HgGa4P4S (space group R3m)
functional: LDA
remark: doubtful: it includes the strain energy of another functional's geometry
ΔHf: -0.38 eV atom⁻¹